Formula; Symmetry; Case; Functional; Remark; Result
ZrSiO4; I41/amd; Ag on Zr's site; DD-RSH-CAM; this charge state isn't settled; "shortest Ag–O separation, defect charge +1 2.00 angstrom; silver displacement from the lattice site in the +1 charge state 0.41 angstrom; shortest Ag–O separation, defect charge -1 2.13 angstrom; silver displacement from the lattice site in the -1 charge state 0.33 angstrom; shortest Ag–O separation, defect charge -2 2.20 angstrom; silver displacement from the lattice site in the -2 charge state 0.00 angstrom"
cubic SrTiO3; Pm-3m; Ag on Ti's site; HSE; -; "shortest Ag–O separation, defect charge +1 1.97 angstrom; silver displacement from the lattice site in the +1 charge state 0.00 angstrom; shortest Ag–O separation, defect charge -1 2.07 angstrom; silver displacement from the lattice site in the -1 charge state 0.00 angstrom; shortest Ag–O separation, defect charge -2 2.09 angstrom; silver displacement from the lattice site in the -2 charge state 0.00 angstrom"
yttrium aluminum garnet (Y3Al5O12); -; Y-site Ag; DD-RSH-CAM; this charge state isn't settled; "shortest Ag–O separation, defect charge +4 1.92 angstrom; silver displacement from the lattice site in the +4 charge state 0.54 angstrom; shortest Ag–O separation, defect charge +3 2.09 angstrom; silver displacement from the lattice site in the +3 charge state 0.47 angstrom"
Dy2O3; Ia-3; Ag on Dy's site, on the 8a site with 6 O neighbours at a mean 2.28 Å; DD-RSH-CAM; -; "shortest Ag–O separation, defect charge -1 2.23 angstrom; silver displacement from the lattice site in the -1 charge state 0.00 angstrom; shortest Ag–O separation, defect charge -2 2.47 angstrom; silver displacement from the lattice site in the -2 charge state 0.07 angstrom"